With DFT-PBEsol, we obtain for antipolar orthorhombic (Pbca) ZrO2 with In on 12.5% of the cation sites and compensating vacancies on 3.12% of the O sites (stress-free, one quasi-random Zr28In4O62 cell) (remark: not checked against measurements) a smallest pseudocubic lattice constant of 5.050 Å, a length of the middle pseudocubic axis of 5.101 Å and a long-axis lattice parameter of the pseudocubic cell of 5.245 Å.
Calculations on tetragonal (P42/nmc) HfO2 with Zr on 25% of the cation sites, the dopants occupying adjacent cation planes in turn, normal to the c axis of the polar phase (relaxed lattice, Hf24Zr8O64 simulation cell) with DFT (LDA) yield a smallest pseudocubic lattice constant of 5.010 Å, a length of the middle pseudocubic axis of 5.011 Å and a long-axis lattice parameter of the pseudocubic cell of 5.104 Å.
Calculations on tetragonal (P42/nmc) Hf0.5Zr0.5O2 with Gd on 6.25% of the cation sites and compensating vacancies on 1.56% of the O sites (clamped to the polar phase's (001) plane at +3% biaxial strain, in its own lowest orientation, one quasi-random Hf15Zr15Gd2O63 cell) with DFT-PBEsol (remark: not checked against measurements; the tetragonal cell is distorted, and is tetragonal only on average) yield a smallest pseudocubic lattice constant of 5.028 Å, a length of the middle pseudocubic axis of 5.204 Å and a long-axis lattice parameter of the pseudocubic cell of 5.417 Å.
Calculations on P42/nmc tetragonal HfO2 containing 25% tin on the metal sites (fully relaxed, single Hf24Sn8O64 SQS) with DFT (LDA) (remark: not checked against measurements; the tetragonal cell is distorted, and is tetragonal only on average) yield a smallest pseudocubic lattice constant of 5.012 Å, a length of the middle pseudocubic axis of 5.032 Å and a long-axis lattice parameter of the pseudocubic cell of 5.191 Å.
Calculations on tetragonal (P42/nmc) ZrO2 with Ge on 9.38% of the cation sites (stress-free, one quasi-random Zr29Ge3O64 cell) with DFT-PBEsol (remark: not checked against measurements) yield a smallest pseudocubic lattice constant of 5.044 Å, a length of the middle pseudocubic axis of 5.077 Å and a long-axis lattice parameter of the pseudocubic cell of 5.147 Å.
With DFT-r2SCAN, we obtain for Sc-doped antipolar orthorhombic Pbca ZrO2 with 6.25% Sc on the cation sites and 1.56% charge-compensating O vacancies on the O sites (in-plane lattice fixed to the polar phase's (111) plane at +2% biaxial strain, most stable orientation of this phase, one Zr30Sc2O63 special quasirandom structure) (remark: not checked against measurements) a smallest pseudocubic lattice constant of 5.094 Å, a length of the middle pseudocubic axis of 5.154 Å and a long-axis lattice parameter of the pseudocubic cell of 5.300 Å.
Calculations on Al:HfO2, monoclinic P21/c, with Al on 6.25% of cation sites, compensating V_O on 1.56% and uncompensated V_O on 3.12% of O sites (fully relaxed, single Hf30Al2O61 SQS) with DFT-PBEsol (remark: not checked against measurements) yield a smallest pseudocubic lattice constant of 5.091 Å, a length of the middle pseudocubic axis of 5.136 Å and a long-axis lattice parameter of the pseudocubic cell of 5.253 Å.
Calculations on antipolar orthorhombic (Pbca) Hf0.5Zr0.5O2 with Bi on 12.5% of the cation sites and compensating vacancies on 3.12% of the O sites (stress-free, one quasi-random Hf14Zr14Bi4O62 cell) with DFT-r2SCAN (remark: not checked against measurements) yield a smallest pseudocubic lattice constant of 5.081 Å, a length of the middle pseudocubic axis of 5.155 Å and a long-axis lattice parameter of the pseudocubic cell of 5.290 Å.
With DFT (LDA), we obtain for P42/nmc tetragonal ZrO2 containing 6.25% titanium on the metal sites (in-plane lattice fixed to the polar phase's (111) plane at +1% biaxial strain, most stable orientation of this phase, one Zr30Ti2O64 special quasirandom structure) (remark: not checked against measurements) a smallest pseudocubic lattice constant of 5.023 Å, a length of the middle pseudocubic axis of 5.036 Å and a long-axis lattice parameter of the pseudocubic cell of 5.150 Å.
Calculations on tetragonal (P42/nmc) HfO2 with Ni on 3.12% of the cation sites and compensating vacancies on 1.56% of the O sites (stress-free, one quasi-random Hf31NiO63 cell) with r2SCAN+rVV10 (remark: not checked against measurements; the tetragonal cell is distorted, and is tetragonal only on average) yield a smallest pseudocubic lattice constant of 5.057 Å, a length of the middle pseudocubic axis of 5.058 Å and a long-axis lattice parameter of the pseudocubic cell of 5.158 Å.
Calculations on aluminum-doped Hf0.5Zr0.5O2 in the polar Pca2_1 phase, Al on 6.25% of cation sites with compensating V_O on 1.56% of O sites (in-plane lattice fixed to the polar phase's (001) plane at +2% biaxial strain, most stable orientation of this phase, one Hf15Zr15Al2O63 special quasirandom structure) with DFT (LDA) (remark: not checked against measurements) yield a smallest pseudocubic lattice constant of 4.914 Å, a length of the middle pseudocubic axis of 5.077 Å and a long-axis lattice parameter of the pseudocubic cell of 5.282 Å.
With r2SCAN+rVV10, we obtain for antipolar orthorhombic (Pbca) ZrO2 with Si on 6.25% of the cation sites (clamped to the polar phase's (111) plane at +2% biaxial strain, in its own lowest orientation, one quasi-random Zr30Si2O64 cell) (remark: not checked against measurements) a smallest pseudocubic lattice constant of 5.086 Å, a length of the middle pseudocubic axis of 5.113 Å and a long-axis lattice parameter of the pseudocubic cell of 5.274 Å.
Calculations on antipolar Pbca HfO2 co-doped with 12.5% Ta on the cation sublattice and 6.25% N on the anion sublattice (fully relaxed, single Hf28Ta4O60N4 SQS) with DFT-r2SCAN (remark: not checked against measurements) yield a smallest pseudocubic lattice constant of 4.989 Å, a length of the middle pseudocubic axis of 5.056 Å and a long-axis lattice parameter of the pseudocubic cell of 5.215 Å.
Calculations on tetragonal (P42/nmc) Hf0.5Zr0.5O2 co-doped with 6.25 at.% Sc and 3.12 at.% W (cation basis) (fully relaxed, single Zr15Hf14Sc2WO64 SQS) with DFT-PBEsol (remark: not checked against measurements) yield a smallest pseudocubic lattice constant of 5.056 Å, a length of the middle pseudocubic axis of 5.056 Å and a long-axis lattice parameter of the pseudocubic cell of 5.171 Å.
With DFT-r2SCAN, we obtain for monoclinic (P21/c) Hf0.5Zr0.5O2 with La on 12.5% of the cation sites and W on 6.25% of the cation sites (stress-free, one quasi-random Hf13Zr13La4W2O64 cell) (remark: not checked against measurements; the monoclinic phase is strongly distorted) a smallest pseudocubic lattice constant of 5.162 Å, a length of the middle pseudocubic axis of 5.227 Å and a long-axis lattice parameter of the pseudocubic cell of 5.495 Å.
Calculations on (Al,Si):HfO2, tetragonal P42/nmc, 12.5% Al plus 6.25% Si cation-site substitution with compensating vacancies on 3.12% of O sites (fully relaxed, single Hf26Al4Si2O62 SQS) with DFT (LDA) (remark: not checked against measurements; the tetragonal cell is distorted, and is tetragonal only on average) yield a smallest pseudocubic lattice constant of 4.958 Å, a length of the middle pseudocubic axis of 4.962 Å and a long-axis lattice parameter of the pseudocubic cell of 5.104 Å.
Calculations on P21/c-phase ZrO2 with 3.12% of cation sites La, 3.12% of cation sites Ga and 1.56% of O sites vacant to compensate charge (fully relaxed, single Zr30LaGaO63 SQS) with DFT (LDA) (remark: not checked against measurements) yield a smallest pseudocubic lattice constant of 5.092 Å, a length of the middle pseudocubic axis of 5.174 Å and a long-axis lattice parameter of the pseudocubic cell of 5.257 Å.
Calculations on Al-doped tetragonal (P42/nmc) Hf0.5Zr0.5O2 with Al on 12.5% of cation sites and compensating vacancies on 3.12% of O sites (in-plane lattice fixed to the polar phase's (111) plane at 0% biaxial strain, most stable orientation of this phase, one Hf14Zr14Al4O62 special quasirandom structure) with DFT-PBEsol (remark: not checked against measurements; the tetragonal cell is distorted, and is tetragonal only on average) yield a smallest pseudocubic lattice constant of 5.020 Å, a length of the middle pseudocubic axis of 5.056 Å and a long-axis lattice parameter of the pseudocubic cell of 5.157 Å.
With DFT (LDA), we obtain for tetragonal (P42/nmc) ZrO2 with Ba on 3.12% of the cation sites and Ta on 6.25% of the cation sites (stress-free, one quasi-random Zr29Ta2BaO64 cell) (remark: not checked against measurements) a smallest pseudocubic lattice constant of 5.060 Å, a length of the middle pseudocubic axis of 5.060 Å and a long-axis lattice parameter of the pseudocubic cell of 5.132 Å.
Calculations on (Ga,Sc):Hf0.5Zr0.5O2, tetragonal P42/nmc, 3.12% Ga plus 3.12% Sc cation-site substitution with compensating vacancies on 1.56% of O sites (fully relaxed, single Hf15Zr15GaScO63 SQS) with r2SCAN+rVV10 (remark: not checked against measurements) yield a smallest pseudocubic lattice constant of 5.061 Å, a length of the middle pseudocubic axis of 5.071 Å and a long-axis lattice parameter of the pseudocubic cell of 5.173 Å.
Calculations on scandium and chlorine co-doped monoclinic ZrO2 (P21/c) with cation-site and anion-site dopant fractions of 3.12% and 1.56% respectively (fully relaxed, single Zr31ScO63Cl SQS) with DFT-HSE06 (remark: not checked against measurements) yield a smallest pseudocubic lattice constant of 5.153 Å, a length of the middle pseudocubic axis of 5.230 Å and a long-axis lattice parameter of the pseudocubic cell of 5.297 Å.
With DFT-r2SCAN, we obtain for Ca-doped tetragonal (P42/nmc) ZrO2 with Ca on 3.12% of cation sites and compensating vacancies on 1.56% of O sites (in-plane lattice fixed to the polar phase's (111) plane at -1% biaxial strain, most stable orientation of this phase, one Zr31CaO63 special quasirandom structure) (remark: not checked against measurements) a smallest pseudocubic lattice constant of 5.094 Å, a length of the middle pseudocubic axis of 5.096 Å and a long-axis lattice parameter of the pseudocubic cell of 5.215 Å.
With DFT (LDA), we obtain for Y-doped monoclinic ZrO2 (P21/c) with Y on 6.25% of cation sites and charge-compensating vacancies on 1.56% of O sites (in-plane lattice fixed to the polar phase's (001) plane at +2% biaxial strain, most stable orientation of this phase, one Zr30Y2O63 special quasirandom structure) (remark: not checked against measurements) a smallest pseudocubic lattice constant of 5.132 Å, a length of the middle pseudocubic axis of 5.135 Å and a long-axis lattice parameter of the pseudocubic cell of 5.325 Å.
With DFT-r2SCAN, we obtain for P42/nmc tetragonal HfO2 containing 12.5% titanium on the metal sites (in-plane lattice fixed to the polar phase's (001) plane at 0% biaxial strain, most stable orientation of this phase, one Hf28Ti4O64 special quasirandom structure) (remark: not checked against measurements; the tetragonal cell is distorted, and is tetragonal only on average) a smallest pseudocubic lattice constant of 4.990 Å, a length of the middle pseudocubic axis of 5.070 Å and a long-axis lattice parameter of the pseudocubic cell of 5.239 Å.